Calculated properties

crystal; symmetry; case; method; non-dissociative N2 adsorption energy with the RPBE functional [eV]
NaTl-type ZnLi; -; (111) surface plane; RPBE; -0.15
Y2Zn3Si; Pmc21; (112) surface; RPBE; -0.10